Simulation summary

Within r2SCAN+D3(BJ)+SOC, ordered Ta<sub>0.625</sub>Nb<sub>0.375</sub>N (Amm2) is found to have a ΔE<sub>f</sub> of -1.33 eV atom⁻¹.
InAl<sub>6</sub>N<sub>7</sub> (Imm2) was studied in SCAN (remark: doubtful: it includes the strain energy of another functional's geometry), where its ΔE<sub>f</sub> equals -1.43 eV atom⁻¹.
Na2CdSiSe4 (I-42m) was studied in r2SCAN+D3(BJ) (remark: doubtful: it includes the strain energy of another functional's geometry), where its ΔE<sub>f</sub> equals -0.93 eV atom⁻¹.
Within r2SCAN+rVV10, Zr2TiPt2NiGe3 (Imm2) is found to have a ΔE<sub>f</sub> of -0.96 eV atom⁻¹.